Simulation summary

At the RPBE//rev-vdW-DF2 level, the reaction cyclo[C(CH3)CH2CH2CH2CH]* → cyclo[C(CH3)CH2CH2CHCH]* + H* on Ir(111) (remark: the reactant is unbound in this method, so this means little) shows an activation energy from the adsorbed reactant of 0.55 eV. At the r²SCAN+rVV10//rev-vdW-DF2 level, CHC(CF$_{3}$)O(a) → CC(CF$_{3}$)O(a) + H(a) on the Ru(0001) facet (remark: the same calculation in rev-vdW-DF2 missed its lab check) shows an activation energy from the adsorbed reactant of 0.46 eV. According to optB88-vdW//rev-vdW-DF2, the reaction CCCCC* → CCCC* + C* on Si-terminated IrSi(011) (axes b < a < c) (remark: the same calculation in rev-vdW-DF2 missed its lab check) has an activation energy from the adsorbed reactant of 1.24 eV. According to optB88-vdW//rev-vdW-DF2, the reaction Ni(iPr-amd)2* → Ni(CH3CH(CH3)NC(CH2)NCH(CH3)CH3)(iPr-amd)* + H* on Ni/Si-terminated NiSi(111) precovered with 2.6 H per nm² (1.54 nm² cell, iPr-amd: N,N'-diisopropylacetamidinate) (remark: the same calculation in rev-vdW-DF2 missed its lab check on clean surfaces' barriers; the surface itself rearranges; the layer rearranges into a higher form than its reference, and a lower one may exist) has an activation energy from the adsorbed reactant of 1.08 eV.